First-principles data

Al–Sb bond oxidation in AlCl2(H2O)-SbH2 (AlSb cluster model) by aqueous H2O2, explicit solvation by 3 extra waters, 1 molar etchant, oxidation in more than one elementary step by ωB97M-V/SMD//B3LYP-D4 (remark: this method missed its lab check; the metal has fewer neighbors than in many solids, so may react far more easily than its film; the metal may hold too few waters; ωB97M-V's barriers on metals are below measured ones) => Gibbs energy barrier at 25 °C (largest rise from the reactants or any minimum reached first) 44.1 kJ/mol, log10 of the Eyring rate per bond in s⁻¹ (25 °C, 1 mol/L of etchant) 5.1
aqueous cleavage of the Si-C bond of Si(OH)2-CH2 in the ring Si(OH)2CH2(SiH2CH2)2 (a cluster model of SiC or SiCO) by HF2⁻, 3 additional explicit water molecules, 1 M etchant, associative mechanism by ωB97M-V/SMD//B3LYP-D4 (remark: this method missed its lab check) => Gibbs energy barrier at 25 °C (largest rise from the reactants or any minimum reached first) 153.0 kJ/mol, log10 of the Eyring rate per bond in s⁻¹ (25 °C, 1 mol/L of etchant) -14.0, log10 of the second-order Eyring rate constant per bond in L mol⁻¹ s⁻¹ (25 °C, dilute limit) -14.0
H3O⁺-assisted cleavage of the Si–N bond by H3PO4 in water for the Si(CH3)2(NH2)-NHSiH3 cluster model of SiCN, extra explicit H2O: 3, etchant: 1 mol/L, preassociated, mechanism: associative by ωB97M-V/SMD//B3LYP-D4 (remark: this method missed its lab check; the vibrations don't confirm a saddle; ωB97M-V's Si-N barriers are far below those from measured etch rates) => Gibbs energy barrier at 25 °C (largest rise from the reactants or any minimum reached first) 21.1 kJ/mol, log10 of the Eyring rate per bond in s⁻¹ (25 °C, 1 mol/L of preassociated etchant) 9.1
F⁻ attack on the Si-N bond of SiF2-NH in the SiF2NH(SiH2NH)3 ring, a silicon nitride cluster model, in water, extra explicit waters: 3, etchant: 1 M, mechanism: associative, path: alternative to the lowest found by ωB97M-V/SMD//B3LYP-D4 (remark: this method missed its lab check; ωB97M-V's Si-N barriers are far below those from measured etch rates) => Gibbs energy barrier at 25 °C (largest rise from the reactants or any minimum reached first) 66.4 kJ/mol
Y-O hydrolysis step in acidic wet etching of Y2O3 (modeled by the Y(OH)F(H2O)-OY(OH)2(H2O) cluster) with aqueous H3O⁺, 3 extra explicit H2O, [etchant] = 1 M, hydrolysis pathway by PBE0-D3(BJ)/SMD//B3LYP-D4 (remark: this method missed its lab check; the metal has fewer neighbors than in many solids, so may react far more easily than its film; the metal may hold too few waters; ωB97M-V's barriers on metals are below measured ones; forms with a further bridge, which can be much lower, were left out) => Gibbs energy barrier at 25 °C (largest rise from the reactants or any minimum reached first) 40.3 kJ/mol, log10 of the Eyring rate per bond in s⁻¹ (25 °C, 1 mol/L of etchant) 5.7
Ge–Ge bond scission in the Ge model cluster GeH2(GeH3)–GeH3 by F⁻(aq), 2 extra explicit H2O, [etchant] = 1 M, direct route, no adduct by ωB97M-V/SMD//B3LYP-D4 (remark: this method missed its lab check; ωB97M-V's barriers for Ge and SiGe are far above those from measured etch rates) => Gibbs energy barrier at 25 °C (largest rise from the reactants or any minimum reached first) 141.9 kJ/mol, log10 of the Eyring rate per bond in s⁻¹ (25 °C, 1 mol/L of etchant) -12.1, log10 of the second-order Eyring rate constant per bond in L mol⁻¹ s⁻¹ (25 °C, dilute limit) -12.1
hydrolytic cleavage of Si(CH3)2(OH)-OH (model cluster for low-k SiOCH) at its Si–O bond with the aid of H3PO4 in aqueous medium, 3 extra explicit H2O, [etchant] = 1 M, direct route, no adduct by ωB97M-V/SMD//B3LYP-D4 (remark: this method missed its lab check) => Gibbs energy barrier at 25 °C (largest rise from the reactants or any minimum reached first) 83.4 kJ/mol, log10 of the Eyring rate per bond in s⁻¹ (25 °C, 1 mol/L of etchant) -1.8, log10 of the second-order Eyring rate constant per bond in L mol⁻¹ s⁻¹ (25 °C, dilute limit) -1.8
the aqueous cleavage of the Si-As bond of SiF3-AsH2 (a cluster model of arsenic-doped silicon) by OH⁻, 3 further explicit waters, etchant at 1 mol/L, associative path by PBE0-D3(BJ)/SMD//B3LYP-D4 (remark: this method missed its lab check) => Gibbs energy barrier at 25 °C (largest rise from the reactants or any minimum reached first) 42.7 kJ/mol, log10 of the Eyring rate per bond in s⁻¹ (25 °C, 1 mol/L of etchant) 5.3
aqueous oxidation of the Si-C bond in Si(OH)2F-CH2SiH3, a cluster model of SiC or SiCO, by H2SO5, 3 extra waters included explicitly, relative to the preassociated etchant at 1 M, multistep oxidation path by r2SCAN-D4/SMD//B3LYP-D4 (remark: this method missed its lab check) => Gibbs energy barrier at 25 °C (largest rise from the reactants or any minimum reached first) 80.9 kJ/mol, log10 of the Eyring rate per bond in s⁻¹ (25 °C, 1 mol/L of preassociated etchant) -1.4
Si–Si bond scission by aqueous OH⁻ in SiF3-Si(SiH3)2GeH3 (SiGe cluster model), extra explicit waters: 3, etchant: 1 M, mechanism: associative, path: alternative to the lowest found by PBE0-D3(BJ)/SMD//B3LYP-D4 (remark: this method missed its lab check; rough, as a constrained structure stands in for a saddle) => Gibbs energy barrier at 25 °C (largest rise from the reactants or any minimum reached first) 41.8 kJ/mol
splitting of Si(OH)3–CH3 (a cluster mimicking low-k organosilica) at the Si–C bond by HF under aqueous conditions, no additional explicit H2O molecules, 1 mol/L etchant, associative route by r2SCAN-D4/SMD//B3LYP-D4 (remark: this method missed its lab check) => Gibbs energy barrier at 25 °C (largest rise from the reactants or any minimum reached first) 140.5 kJ/mol, log10 of the Eyring rate per bond in s⁻¹ (25 °C, 1 mol/L of etchant) -11.8
In-N bond breaking by H3PO4(aq) in InN modeled as an InCl2(H2O)-NHIn(OH)2(H2O) cluster, 3 additional explicit waters, etchant concentration 1 mol L⁻¹, via initial coordination of the entering ligand to the metal, not the lowest route located by PBE0-D3(BJ)/SMD//B3LYP-D4 (remark: this method missed its lab check; the metal has fewer neighbors than in many solids, so may react far more easily than its film; the metal may hold too few waters; ωB97M-V's barriers on metals are below measured ones; forms with a further bridge, which can be much lower, were left out) => Gibbs energy barrier at 25 °C (largest rise from the reactants or any minimum reached first) 69.3 kJ/mol
oxidation of the Si–Ge bond in SiGe (modeled as a Si(GeH3)2(OH)-GeH3 cluster) by H2O2 together with F⁻ in aqueous solution, cluster + 3 explicit waters, 1 mol dm⁻³ etchant as a preassociated complex, competing non-lowest path, multistep oxidation by ωB97M-V/C-PCM//B3LYP-D4 (remark: this method missed its lab check; rough, as a constrained structure stands in for a saddle; ωB97M-V's barriers for Ge and SiGe are far above those from measured etch rates) => Gibbs energy barrier at 25 °C (largest rise from the reactants or any minimum reached first) 80.4 kJ/mol
aqueous oxidation of the Si-H bond of SiH(CH3)2-H (a cluster model of hydrogen-rich SiC or SiCO) by peracetic acid, 3 additional explicit water molecules, 1 M etchant, single-step oxidation by LC-ωPBE-D3(BJ)/SMD//B3LYP-D4 (remark: this method missed its lab check; B3LYP-D4 and ωB97M-V disagree, so the saddle may be misplaced) => Gibbs energy barrier at 25 °C (largest rise from the reactants or any minimum reached first) 156.3 kJ/mol, log10 of the Eyring rate per bond in s⁻¹ (25 °C, 1 mol/L of etchant) -14.6
Zr-O bond cleavage in Zr(OH)3-OZr(OH)3 by (COOH)2(aq), with Zr(OH)3-OZr(OH)3 as a model cluster for ZrO2, 3 additional explicit waters, etchant concentration 1 mol L⁻¹, via initial coordination of the entering ligand to the metal, not the lowest route located by ωB97M-V/SMD//B3LYP-D4 (remark: this method missed its lab check; the vibrations don't confirm a saddle; the metal has fewer neighbors than in many solids, so may react far more easily than its film; the metal may hold too few waters; ωB97M-V's barriers on metals are below measured ones; forms with a further bridge, which can be much lower, were left out) => Gibbs energy barrier at 25 °C (largest rise from the reactants or any minimum reached first) 54.0 kJ/mol
aqueous oxidation of the Si-As bond of SiF3-AsH2 (a cluster model of arsenic-doped silicon) by peracetic acid, explicit solvation by 3 extra waters, 1 molar etchant, oxidation in more than one elementary step by ωB97M-V/C-PCM//B3LYP-D4 (remark: this method missed its lab check) => Gibbs energy barrier at 25 °C (largest rise from the reactants or any minimum reached first) 74.3 kJ/mol, log10 of the Eyring rate per bond in s⁻¹ (25 °C, 1 mol/L of etchant) -0.2
splitting of the Si–Si linkage of SiF3-SiF3 (a cluster representing silicon) by HF dissolved in water, extra explicit waters: 3, etchant: 1 M, mechanism: associative, path: alternative to the lowest found by ωB97M-V/SMD//B3LYP-D4 (remark: this method missed its lab check; rough, as a constrained structure stands in for a saddle) => Gibbs energy barrier at 25 °C (largest rise from the reactants or any minimum reached first) 65.5 kJ/mol
reaction of Si(NHSiH3)F2-NHSiH3 (Si3N4 cluster model) with two HF in water to break the Si–N bond, 1 M pre-complexed etchant, +3 explicit H2O, associative route, alternative to the lowest route found by PBE0-D3(BJ)/SMD//B3LYP-D4 (remark: this method missed its lab check; rough, as a constrained structure stands in for a saddle; ωB97M-V's Si-N barriers are far below those from measured etch rates) => Gibbs energy barrier at 25 °C (largest rise from the reactants or any minimum reached first) 45.7 kJ/mol
Si–O bond scission of Si(CH3)2–O by aqueous HF2⁻ in cyclic Si(CH3)2O(SiH2O)3 (cluster model for a low-dielectric-constant organosilicate), 3 additional explicit water molecules, 1 M etchant, associative mechanism by r2SCAN-D4/SMD//B3LYP-D4 (remark: this method missed its lab check) => Gibbs energy barrier at 25 °C (largest rise from the reactants or any minimum reached first) 68.4 kJ/mol, log10 of the Eyring rate per bond in s⁻¹ (25 °C, 1 mol/L of etchant) 0.8
oxidation of the Si–Si bond in the silicon cluster model SiF3-SiH2OH by HO2⁻ in aqueous solution, 3 additional explicit water molecules, 1 M etchant, stepwise oxidation, alternative to the lowest pathway found by PBE0-D3(BJ)/SMD//B3LYP-D4 (remark: this method missed its lab check) => Gibbs energy barrier at 25 °C (largest rise from the reactants or any minimum reached first) 58.1 kJ/mol
aqueous cleavage of the Ge-Si bond of Ge(OH)-Si at a corner of a ten-atom cage cut from silicon and capped with H, as on a (111) face, with Si elsewhere (a cluster model of SiGe) by F⁻, 3 extra explicit H2O, [etchant] = 1 M, direct route, no adduct by ωB97M-V/SMD//B3LYP-D4 (remark: this method missed its lab check; ωB97M-V's barriers for Ge and SiGe are far above those from measured etch rates) => Gibbs energy barrier at 25 °C (largest rise from the reactants or any minimum reached first) 148.3 kJ/mol, log10 of the Eyring rate per bond in s⁻¹ (25 °C, 1 mol/L of etchant) -13.2, log10 of the second-order Eyring rate constant per bond in L mol⁻¹ s⁻¹ (25 °C, dilute limit) -13.2
aqueous cleavage of the Si-N bond of Si(OSiH3)(NH2)2-NHSiH3 (a cluster model of silicon oxynitride) by HO2⁻ (keeping its O-O bond), 3 additional explicit water molecules, 1 M etchant, associative mechanism by PBE0-D3(BJ)/SMD//B3LYP-D4 (remark: this method missed its lab check; ωB97M-V's Si-N barriers are far below those from measured etch rates) => Gibbs energy barrier at 25 °C (largest rise from the reactants or any minimum reached first) 45.5 kJ/mol, log10 of the Eyring rate per bond in s⁻¹ (25 °C, 1 mol/L of etchant) 4.8
aqueous cleavage of the Si-O bond of the silicon oxynitride cluster model Si(NH2)3-OSiH3 by HF2⁻ with NH4⁺, extra explicit H2O: 3, etchant: 1 mol/L, preassociated, mechanism: associative by r2SCAN-D4/SMD//B3LYP-D4 (remark: this method missed its lab check; probably overstates the barrier, as another protonated group would leave first) => Gibbs energy barrier at 25 °C (largest rise from the reactants or any minimum reached first, even off the path) 96.4 kJ/mol, log10 of the Eyring rate per bond in s⁻¹ (25 °C, 1 mol/L of preassociated etchant) -4.1
breaking of the silicon-oxygen (Si-O) bond of Si(C6H5)(OH)2-OSiH3, a cluster model of a low-k film or a silane monolayer, by H3PO4 in water, 3 additional explicit water molecules, 1 M etchant, associative mechanism by LC-ωPBE-D3(BJ)/SMD//B3LYP-D4 (remark: this method missed its lab check) => Gibbs energy barrier at 25 °C (largest rise from the reactants or any minimum reached first) 64.2 kJ/mol, log10 of the Eyring rate per bond in s⁻¹ (25 °C, 1 mol/L of etchant) 1.5